First-principles data

## ZnSnGe2O6 (space group R3), R3 chemical order, 42% hetero-pairs
r2SCAN results
V/N: 14.4 Å³/atom

## GaCo6Fe5 (space group Cmmm)
PBEsol results
lowest optical phonon frequency at Γ (imaginary shown as negative): 116.5 cm-1

## FePb4 (space group P4/mcc)
HSE03 results
spin polarization near EF: -10.18 %
largest single-site spin moment (m_max): 3.135 Bohr magnetons

## C10H4Cl5NO2S (space group P-1), -3% [001] uniaxial strain, lateral dimensions fixed
rVV10 results
remark: without LO-TO splitting
highest Γ-point phonon frequency: 3129 cm-1